Q: What does rev-vdW-DF2 give for the band of the Hf-O stretch of OH bonded to Hf (one mode per cell) at the reacting site before the step O-H* + SiH3(NSi2H6) → O-SiH3* + disilazane on hydroxylated monoclinic HfO2(-111) with terminal and bridging OH densities of 2.3 and 2.3 nm⁻² respectively (1.3 nm² per periodic cell) (remark: not checked against measurements; less sure, as it couples to atoms that were held)?
A: The infrared band strength per cell for out-of-plane polarisation is 25 km/mol.

Task: estimate the LAK on r2SCAN geometries result for an H atom (neighbours Ga at 1.58 Å (which has 3 O), Ga at 1.76 Å (4 O); nearest O at 2.29 and 2.45 Å) at an O vacancy with one H 4.0 Å away (charge +1; as H on metal; the missing O was bonded to 3 Ga; the metals nearest to the vacant site are Ga at 1.7 Å, Ga at 2.1 Å, Ga at 2.4 Å, Ga at 3.0 Å and Ga at 3.4 Å) in amorphous Ga-Zn-O with Ga:Zn = 5:1 (remark: such values missed their lab check, which had only other elements; a learned potential made the glass; includes a lasting rearrangement of the glass).
Answer: quadrupolar coupling C_Q(²H) 0.109 MHz and ηQ 0.14

Task: estimate the rev-vdW-DF2 result for the reaction W(C6H6)2* → W(cyclo[CCHCHCHCHCH])(C6H6)* + H* on W(110).
Answer: length of the breaking C-H bond in the transition state 1.58 Å, ν_imag of the transition state (magnitude, slab frozen) 1000 1/cm, net QTAIM charge on the adsorbate in the transition state -0.98 e and zero-point vibrational energy correction to the forward reaction barrier -0.15 eV

Task: estimate the r2SCAN on HSE06 geometries result for an Os-on-In substitution (OsIn) in bixbyite In2O3 (charge +3, spin 1, on the In site with 6 O at a mean 2.19 Å, about C2 symmetry, nucleus: In with 6 O at 2.10 to 2.34 Å, 3.41 Å from the atom with the most spin, mean of 2 alike) (remark: the isotropic part lacks core polarization).
Answer: A_iso(¹¹⁵In) 62.5 MHz and ¹¹⁵In anisotropic HF coupling A_aniso (A∥ = A_iso + 2A_aniso) 3.73 MHz

Task: estimate the r2SCAN on HSE06 geometries result for substitutional Nb (NbC) in diamond (C) (charge 0, spin 1/2, about D2d symmetry, nucleus: C with 4 C at 1.53 to 1.55 Å, 4.39 Å from the atom with the most spin, mean of 8 alike) (remark: in a test radical the isotropic part was over 25% off the all-electron value).
Answer: carbon-13 contact hyperfine coupling 2.64 MHz and dipolar ¹³C hyperfine coupling constant T (A∥ = a_iso + 2T) 0.24 MHz

Q: What does dielectric-dependent range-separated hybrid r2SCAN give for 1T-SnSe2 (monolayer, free-standing), defect: In adatom (remark: the defect holds the carrier little better than the perfect sheet does; such values missed their lab check)?
A: The (+/2+) thermodynamic transition level above the valence band edge is -0.08 eV, the (+/2+) thermodynamic transition level below the conduction band edge is 2.45 eV and the (+2/+1) transition level referenced to vacuum is -7.13 eV.

Task: estimate the optB88-vdW//rev-vdW-DF2 result for the reaction AlH3(N(CH3)3)* → AlH3* + N(CH3)3* on Al-terminated θ-CuAl2(001) precovered with 1.1 iPr-amd per nm² (1.83 nm² cell, iPr-amd: N,N'-diisopropylacetamidinate) (remark: the same calculation in rev-vdW-DF2 missed its lab check on clean surfaces' barriers; the clean surface's cell may differ in width).
Answer: ΔΔE_TS (covered − clean, each vs. gas phase) 0.13 eV

Q: What does PBEsol give for diffusion of the Si self-interstitial along the coincidence interface of B20 CoSi(001) with bcc Ta(110) (matched at 6:15 surface cells, rotated by 1°, Ta strained by 2.7% and -3.2%) (remark: the same calculation in r2SCAN missed its lab check; an idealized interface; not relaxed in its magnetic state; the interface was relaxed in a higher electronic state)?
A: The ΔEm ([100]) is 1.71 eV and the ΔEm ([010]) is 1.71 eV.